At the r2SCAN level, neutral interstitial H in monoclinic PdYAs2 (space group No. 12) (relative to the pure elements, supercell of 32 atoms) (remark: doubtful: the cells may differ in a second way, such as a distortion that only some of them made, so their differences needn't come from the stated change) shows an energy of formation of 0.42 eV. According to PET-MAD-S 1.6 (machine-learned potential), the rhombohedral Y4C2Te (11-20) surface (space group No. 166) (3.7 Å thick) has a specific surface energy of 0.82 J/m². According to r2SCAN+D3(BJ)-ATM, a sheet of PdF4 (space group Cmce) (3 layers) has a DOS within ~0.2 eV of E_F of 0.441 states/eV per atom. According to LDA, Sc substituting for Zr in ZrRuI6 (space group P31m) (1 in 6) has a total magnetization of the cell of 1 μ_B and a largest atomic spin magnetic moment of 0.228 μ_B. At the PBEsol level, the (001) surface of Ba2Cu4Zn5 (space group C2/m) (12.4 Å film) shows a DOS within ~0.2 eV of E_F of 0.483 states/eV per atom. At the HSE06 level, the rhombohedral Zn6AgAu8 (10-11) surface (space group No. 148) (11.9 Å thick) (remark: doubtful: the cells may differ in a second way, such as a distortion that only some of them made, so their differences needn't come from the stated change) shows a WF of 4.37 eV. According to r2SCAN0, Cu2HgGeTe4 (space group Pmn21) has a computed bandgap of 1.24 eV. According to LAK, orthorhombic Ag2YLaO2 (space group No. 74) (remark: doubtful: it includes the strain energy of another functional's geometry) has a formation enthalpy of -2.19 eV atom⁻¹. At the PBEsol level, MgPd2Ag6 (space group C2/m) shows a DOS within ~0.2 eV of E_F of 0.272 states/eV per atom. At the r2SCAN level, the (100) surface of LaAuZn2Ge (space group I4mm) (6.3 Å film) shows a mean NN distance of 2.678 Å, a film thickness (nucleus to nucleus) of 4.517 Å and a separation of the closest pair of atoms of 2.470 Å. According to EV93, tetragonal GaFe6Si (space group No. 123) has a magnetic moment of 1.42 Bohr magnetons per atom. According to HSE06, the (100) surface of CdZn4SeTe4 (space group Imm2) (8.6 Å film) has an EA of 3.32 eV. At the r2SCAN+D3(BJ)-ATM level, a Zn-for-Ge substitution in calcium metagermanate perovskite (space group No. 62) (substitution level 1/8) shows a total magnetization of the cell of 2 μ_B and a largest atomic spin magnetic moment of 0.183 μ_B. According to r2SCAN, a Cd-for-Al substitution in tetragonal AlAgMg2Te4 (space group No. 121) (substitution level 1/5) has a lattice parameter a of 6.443 Å, a c lattice constant of 12.54 Å, an avg. dopant–NN distance (4 neighbors) of 2.815 Å and a ΔV_atom/V_atom of 0.890 %. According to HSE06+D3(BJ), rhombohedral NpO2F2 (neptunyl fluoride) (space group No. 166) has a magnetic moment of 0.20 Bohr magnetons per atom. According to HSE06, monoclinic CdMg2Te3 (space group No. 9) has a lattice parameter a of 7.955 Å, a unit-cell edge length b of 13.78 Å, a c lattice constant of 7.960 Å, a density of 4.393 g/cm3, a mean NN distance of 2.805 Å and a conventional unit cell angle β of 109.5 °. At the PBEsol level, Au substituting for Cu in MnCuGa (space group P63/mmc) (1 in 12) shows a substitutional energy of 0.18 eV. At the r2SCAN level, a Ge-for-N substitution (next to 1 Al and 3 Ga) in trigonal AlGa5N4P2 (space group No. 143) (substitution level 1/12) shows a total magnetization of the cell of 1 μ_B and a largest atomic spin magnetic moment of 0.191 μ_B. According to r2SCAN, Zn8N4HF3 (space group C222) has a formation enthalpy of -0.70 eV atom⁻¹. According to r2SCAN+D3(BJ), neutral interstitial Ar in trigonal VZrI6 (space group No. 162) (calculated in a cell of 24 atoms) (remark: not the ground state) has a total magnetization of the cell of 9 μ_B and a largest atomic spin magnetic moment of 2.610 μ_B. According to AM05, trigonal ZnPd2Y3 (space group No. 164) (remark: doubtful: it includes the strain energy of another functional's geometry) has a formation enthalpy of -0.66 eV atom⁻¹. According to SOGGA, a W-for-Ti substitution (site 2 of 2) in orthorhombic CrTi3N4 (space group No. 47) (substitution level 1/12) (remark: doubtful: it includes the strain energy of another functional's geometry) has a substitutional energy of 3.53 eV. At the r2SCAN level, an As-for-Ge substitution (next to 1 Ge, 3 Rh and 5 Y) in triclinic RhY3Ge3 (space group No. 2) (substitution level 1/12) shows a substitutional energy of -0.50 eV. According to HSE06, HfTe2Cl2 (space group C2/m) has a computed bandgap of 0.00 eV.